Computed values

According to r2SCAN+U, triclinic Cu2V3(P5TeO20)(PO4) [P1] has a C24 of 4.7 GPa, a C25 of 24.3 GPa, a C26 of 1.2 GPa, a C34 of -1.4 GPa, a C35 of 31.2 GPa and a C36 of 1.0 GPa. According to r2SCAN, Ca2ScF7 [P21/c] has a C46 of 1.7 GPa. At the r2SCAN+U level, triclinic FeVMoO7 [P-1] shows a C44 of 21.5 GPa, a C55 of 19.3 GPa, a C66 of 19.5 GPa, a C14 of -4.7 GPa, a C15 of -18.7 GPa and a C16 of 0.4 GPa. At the r2SCAN level, orthorhombic copper germanium selenide (Cu2GeSe3) [Cmc21] shows a C11 of 114 GPa, a C12 of 49.3 GPa, a C13 of 37.1 GPa, a C22 of 110 GPa, a C23 of 38.1 GPa and a C33 of 130 GPa. According to r2SCAN, Li2Ti6O13 [C2/m] has a C11 of 206 GPa, a C12 of 82.9 GPa, a C13 of 93.1 GPa, a C22 of 245 GPa, a C23 of 98.0 GPa and a C33 of 299 GPa. According to r2SCAN, Na4Ga3Si3O12Br sodalite has a C11 of 85.4 GPa, a C12 of 48.0 GPa and a C44 of 30.0 GPa. According to r2SCAN, orthorhombic La2Ga4Al3 [Cmce] has a C44 of 44.4 GPa, a C55 of 48.2 GPa and a C66 of 51.6 GPa. At the r2SCAN level, orthorhombic PdCuAuIn [Pmmm] shows a C11 of 183 GPa, a C12 of 140 GPa, a C13 of 120 GPa, a C22 of 164 GPa, a C23 of 122 GPa and a C33 of 175 GPa.